First-principles data

r2SCAN run on tetragonal CsPb (I41/acd, no. 142) finished: elastic stiffness constant C11 = 16.2 GPa, elastic stiffness constant C12 = 8.3 GPa, elastic stiffness constant C13 = 6.5 GPa, elastic stiffness constant C33 = 21.2 GPa, elastic stiffness constant C44 = 6.3 GPa, elastic stiffness constant C66 = 7.3 GPa